Within r2SCAN+rVV10, C₂₀H₁₃I in R3̄ is found to have a hole mass (in the ab plane) of 3.3 m_e.